r²SCAN+rVV10 run on AsH3 adsorbed on Si(100)-(2×1), with one Cl on each dimer atom, coverage 0.85 per nm², intact finished: shortest non-bonded adsorbate As to surface Cl distance = 3.62 Å, largest change in As-H bond length on adsorption = -0.001 Å